Computed values

Within LDA, UAl3 (Pm-3m) is found to have a local spin moment on U of 1.66 μB.

Within AM05, ThSi2-type Si₂U is found to have a local spin moment on U of 0.00 μB.